Simulation summary

Q: What does PBEsol give for Ru substituting for Ni (site 1 of 2) in CoNi3Si8 (space group Cmmm) (1 in 6)?
A: The D(E) averaged from about 0.4 eV below to about 0.4 eV above EF is 0.223 states/eV per atom.

Q: What does r2SCAN give for Ga(Al) (next to 9 Al and 5 Ru) in Al3Ru2 (space group I4/mmm) (1 in 27)?
A: The D(E) averaged from about 0.4 eV below to about 0.4 eV above EF is 0.284 states/eV per atom.